First-principles data

Crystal; Case; Theory; Remark; BE(Mo 3d5/2) relative to the Fermi edge with single-line experimental calibration [eV]; Binding energy offset of the molybdenum 3d5/2 photoemission peak from the substrate's own peak [eV]; Initial-state component of the Mo 3d5/2 binding energy shift with respect to the substrate line [eV]; Final-state term of ΔEB(Mo 3d5/2) relative to the substrate peak [eV]
pristine molybdenum (110) substrate; "surface Mo atom (bonded to H and 10 Mo, and to Si of the adsorbate; level with the adsorbate-free surface's top heavy atom; one of 2 alike) beside intact adsorbed SiH2Cl2, adsorbed at an areal density of 0.89/nm²"; r2SCAN ΔSCF on r2SCAN+rVV10 geometries; "its lab check passed, but had no case like this; at best metastable, as a reacted form is lower"; 227.65; -0.25; -0.21; -0.04